First-principles data

crystal	symmetry	method	shear modulus [GPa]	modulus of elasticity [GPa]	experiment
famatinite-type Cu₃AsSe₄	-	DFT (r2SCAN)	26	70	shear modulus 25.2 GPa (298 K, ultrasound), Young's modulus 70 GPa (298 K)
TiCrLi₄O₆	C2	r2SCAN+U	80	195	-
Cd₂AuK	Cmcm	DFT (r2SCAN)	15	38	-
VGe₂ (vanadium digermanide)	P6₂22	DFT (r2SCAN)	114	271	-
Ir₂OsZr₅	Amm2	DFT (r2SCAN)	48	131	-
La₂SbBr₂	R3̄m	r2SCAN+rVV10	13	34	-
Ag2MgSiSe3S	Pc	DFT (r2SCAN)	15	41	-
sulvanite Cu3NbSe4	P-43m	r2SCAN+rVV10	26	65	-
PtV₂C	P6₃/mmc	DFT (r2SCAN)	127	327	-
Ga₁₀La₃Li	Pmmm	r2SCAN+rVV10	47	116	-
antiperovskite AlSc₃C	Pm3̄m	DFT (r2SCAN)	91	212	-
HP-clinoenstatite magnesium metasilicate	-	DFT (r2SCAN)	84	205	MgSiO3 (perovskite (GdFeO3 type), Pnma): shear modulus 184.2 GPa (Hill average); MgSiO3 (phase not stated): Young's modulus 90 GPa (ceramic)
Y2Mg3In3	Pmmm	r2SCAN+rVV10	39	96	-
In₃IrSc₄	P4/mmm	DFT-PBEsol	41	107	-
D019 PtCo₃	P6₃/mmc	DFT (r2SCAN)	97	256	-
Sr₃Al₂O₆ (tristrontium aluminate)	R3̄c	DFT (r2SCAN)	48	125	-